DFT results

Within rev-vdW-DF2, NH₂ adsorbed on F-precovered Mo(110) with 7.1 F atoms per nm² (A = 1.12 nm²) is found to have a shortest bond from adsorbate N to surface Mo of 2.12 Å and a N-H bond length within the adsorbate of 1.02 Å.